Computed values

1. PbCl2-type ThO2, neutral V(Th), 24-atom cell: r2SCAN+D3(BJ)-ATM net spin moment of the cell 4 μB, largest spin moment on one atom 0.868 μB
2. Al2PAs (P3m1), neutral Al vacancy (site 5 of 6), 48-atom cell: DFT (LDA) (remark: doubtful: the moment doesn't fit the electron count, so bands are partly filled on this k-mesh) net spin moment of the cell 1.222 μB, largest spin moment on one atom 0.128 μB
3. ε-InSe, Pb(In) (site 2 of 2), 1 in 16: PBE+D3(BJ) (remark: doubtful: the moment doesn't fit the electron count, so bands are partly filled on this k-mesh) net spin moment of the cell 0.766 μB, largest spin moment on one atom 0.106 μB
4. Na2SiO3 (Cmc21), P substituting for O (4-fold site), 1 in 18: DFT (LDA) net spin moment of the cell 1 μB, largest spin moment on one atom 0.316 μB
5. rutile MnF2 (P42/mnm), neutral Li interstitial, 24-atom cell: DFT-PBE (remark: doubtful) net spin moment of the cell 0.004 μB, largest spin moment on one atom 4.471 μB
6. Al4SiO8 (C2/m), neutral Al(i), 26-atom cell: PBE+D3(BJ) (remark: doubtful: the moment doesn't fit the electron count, so bands are partly filled on this k-mesh) net spin moment of the cell 0.500 μB, largest spin moment on one atom 0.114 μB
7. GaS, neutral V(Ga) in a sheet, 36-atom cell: vdW-DF2 net spin moment of the cell 1 μB, largest spin moment on one atom 0.268 μB
8. matlockite (PbFCl) (P4/nmm), In substituting for Pb, under -1.5% of biaxial strain in the (001) plane, 25% In: DFT-PBEsol (remark: doubtful) net spin moment of the cell 0.364 μB, largest spin moment on one atom 0.117 μB
9. Ta3SbO10 (Pm), W(Ta) (site 3 of 3), 1 in 6: r2SCAN0 (remark: doubtful) net spin moment of the cell 0.000 μB, largest spin moment on one atom 0.000 μB
10. HfO2 (P-3m1), neutral Hf interstitial, 27-atom cell: r2SCAN+D3(BJ) (remark: doubtful: the moment doesn't fit the electron count, so bands are partly filled on this k-mesh) net spin moment of the cell 1.482 μB, largest spin moment on one atom 0.134 μB
11. chalcopyrite ZnGeP2 (I-42d), neutral V(P), 32-atom cell: PBE+D3(BJ) (remark: doubtful: the moment doesn't fit the electron count, so bands are partly filled on this k-mesh) net spin moment of the cell 0.743 μB, largest spin moment on one atom 0.078 μB
12. calcite-type AlBO3, Si(B), 1 in 8: DFT-PBE net spin moment of the cell 1 μB, largest spin moment on one atom 0.313 μB
13. ordered Al0.5In0.5N (R3m), C(N) (next to 3 Al and 1 In), 12.5% C: DFT-PBE (remark: doubtful) net spin moment of the cell 0.305 μB, largest spin moment on one atom 0.077 μB
14. ordered WS1.25Se0.75 (P3m1), neutral W(i), 36-atom cell: DFT-PBE net spin moment of the cell 0.000 μB, largest spin moment on one atom 0.000 μB
15. TiSn3S8 (R-3m), P(S) (next to 2 Sn and 1 Ti), 1 in 16: DFT-PBEsol (remark: doubtful) net spin moment of the cell 0.964 μB, largest spin moment on one atom 0.279 μB
16. hexagonal Li3P, Cd(Li) (9-fold site), under +2% of biaxial strain in the (0001) plane, 1 in 54: PBE+D3(BJ) (remark: doubtful) net spin moment of the cell 0.227 μB, largest spin moment on one atom 0.014 μB